According to HSE06, a (001)-oriented PtCu2 surface (No. 141) (22.3 Å film) has a work function φ of 5.28 eV.
According to WC, a (101)-oriented ordered Ba2As0.5P0.5 surface (No. 123) (17.6 Å film) (remark: doubtful: the pseudopotential, basis or grid may have caused an error) has a work function φ of 1.43 eV.
According to r2SCAN+SOC, a (100)-oriented NbW4Mo surface (No. 12) (7.8 Å film) has a work function φ of 4.41 eV.
According to PBEsol, a (110)-oriented Ti5RuFe4 surface (No. 123) (4.2 Å film) has a work function φ of 4.38 eV.
According to HSE06, the (10-11) surface of Ta6V7 (R-3m) (12.8 Å film) has a work function φ of 4.03 eV.
According to HSE06, a (110)-oriented Pt4Au5 surface (No. 139) (18.1 Å film) has a work function φ of 5.63 eV.
According to r²SCAN, a film, in (110) orientation, of TiRh2Al3 (about 8 Å thick (on the ordered crystal's own axes), with Co for the outermost Al) (remark: doubtful) has a work function φ of 4.41 eV.
According to HSE06, a film, in (0001) orientation, of Pt3Ag2 (about 12 Å thick, with Ni for the outermost Pt) (remark: doubtful) has a work function φ of 4.96 eV.
According to PBEsol, the (110) surface of Li2MgIn (Fm-3m) (11.7 Å film) has a work function φ of 3.79 eV.
According to HSE06, a (11-20)-oriented Ag3Cu2Al3 surface (No. 160) (4.2 Å film) has a work function φ of 4.29 eV.
At the optPBE-vdW level, the (110) surface of Co2ZnSi (P4/mmm) (11.4 Å film) shows a work function φ of 5.02 eV.
According to PBEsol, a (100)-oriented In2GaAs2Sb surface (No. 119) (6.4 Å film) (remark: doubtful) has a work function φ of 4.60 eV.
At the MS0 level, a (100)-oriented AuAg2 surface (No. 71) (5.7 Å film) (remark: doubtful) shows a work function φ of 4.34 eV.
At the HSE06 level, a (110)-oriented HfRuFeGa surface (No. 216) (4.3 Å film) shows a work function φ of 3.76 eV.
At the EV93 level, a (001)-oriented PtGeTe surface (No. 198) (12.5 Å film) shows a work function φ of 4.21 eV.
At the r²SCAN level, a (110)-oriented Zr5RhZn4 surface (No. 123) (9.4 Å film) shows a work function φ of 4.08 eV.